DFT results

We ran r2SCAN with HSE06 band edges on an O vacancy (V(O)) in gallium iodate (Ga(IO3)3) in P6_3, hexagonal (6c site at fractional coordinates (0.05, 0.22, 0.89), chemical potentials from the compound's predicted decomposition products) (remark: further charges may be stable) and found that its defect formation energy ΔHD,q (q = +2, EF = EV) is -2.26 eV, its defect formation energy ΔHD,q (q = +1, EF = EV) is -0.52 eV and its defect formation energy ΔHD,q (q = 0, EF = EV) is 1.17 eV. We ran r²SCAN on the (100) Al20Cr2Ca surface in Fd-3m, cubic (top layer 4 Al, then Al) and found that its work function φ is 4.33 eV. We ran r²SCAN on the (110) Bi2Pd3S2 surface in I2_13, cubic (top layer a half layer of Pd, then S) and found that its work function φ is 4.65 eV. When the (10-10) InZrSc surface in P6_3/mmc, hexagonal (top layer ScIn, then 2 Zr) is calculated with r²SCAN, the direction-averaged surface stress (tensile positive) is 2.6 N/m.